Computed values

We ran RPBE//r²SCAN+rVV10 on the reaction Hf* + 4 Cl* + 2 H(Me2amd)(g) → Hf vacancy + HfCl2(Me2amd)2(g) + 2 HCl(g) (Me2amd = N,N'-dimethylacetamidinate) at a top Hf atom (originally bonded to 4 O and 3 Cl) on chlorinated ($\bar{1}$11)-oriented slab of monoclinic HfO$_2$ with 9.2 × 10¹⁴ chlorine atoms per cm² (surface unit cell of 1.31 nm²) (remark: r2SCAN+rVV10 missed its lab check on which materials etch; includes the strain of a crowded layer; may include a rearrangement of the surface) and found that its overall reaction energy per atom removed is -1.73 eV.
We ran rev-vdW-DF2//r²SCAN+rVV10 on the reaction Al* + 3 F* + 2 SiCl4(g) → Al vacancy + AlFCl2(g) + 2 SiFCl3(g) at a top Al atom (originally bonded to 2 O and 2 F) on amorphous Al$_2$O$_3$ with 7.2×10¹⁴ F atoms/cm² (surface unit cell of 1.11 nm²) (remark: r2SCAN+rVV10 missed its lab check on which materials etch; one patch of a glass that a learned potential made; the surface is metastable, as it has a lower form) and found that its overall reaction energy per atom removed is 2.28 eV.